According to DFT (r2SCAN), the (001) surface plane of VMo4 (C2/m) (10.7 Å film) has a density of states within about 0.2 eV of the Fermi level of 0.718 states/eV per atom.
According to TASK, the (11-20) surface of KGdTe2 (R-3m) (8.9 Å film) has a largest spin moment on one atom of 6.809 μB.
According to DFT-PBEsol, the (010) surface plane of Cs2PdBi2 (Cmcm) (7.6 Å film) has an electron affinity of 2.07 eV.
At the PET-OMAD-S (machine-learned potential) level, Sb_Si (site 4 of 4) in Ti4RuNi3Si4 (Pm) (1 in 8) shows a substitution energy of 1.35 eV.